r2SCAN+rVV10 shifted to the HSE06 gap predicts that Cs₃Au₃As₂ [R3̄m] has a theoretical onset energy in excess of the band gap Eg of 0.14 eV, a lowest photon energy with direct absorption coefficient α_dir ≥ 10 μm⁻¹ of 2.52 eV, an α at 589 nm (direct transitions only) of 1.8 per μm and a η_max of an ideal 0.5 μm thick solar cell (direct transitions only) of 19.8 %. DFT-r2SCAN predicts that CaIrO3 [R-3] has an Ir 5d orbital occupancy per atom of 6.7, an EF-referenced center of mass of the occupied Ir 5d partial DOS of -3.47 eV, an O 2p orbital occupancy per atom of 5.0 and an EF-referenced center of mass of the occupied O 2p partial DOS of -4.60 eV.